Calculated properties

- KPrGeSe4 [P2_1]: PBE ρ 4.32 g/cm^3, energy relative to competing phases -19 meV per atom
- RbMgAlF6 [F-43m]: r²SCAN0 atomic volume 12.7 Å^3/atom
- Hg3TiS2Cl6 [P-3m1]: r²SCAN+rVV10 net spin moment 0.00 Bohr magnetons per atom
- Ba5PtGa5 [P-6m2]: r2SCAN net spin moment 0.06 Bohr magnetons per atom
- CsRbO [P2/m]: r2SCAN net spin moment 0.00 Bohr magnetons per atom
- K3Fe2Br2Cl7 [C2]: r²SCAN+U+rVV10 theoretical VBM–CBM gap 1.97 eV
- MgCrSiO4 [Imma]: r²SCAN+rVV10 atomic volume 9.8 Å^3/atom
- CsCrBr2Cl [Pbcn]: a study of an altermagnet's splitting in HSE06 (with r²SCAN+rVV10's k-mesh correction) (remark: from a coarse k-mesh) mean AM spin splitting at the HSE06 level 0.002 eV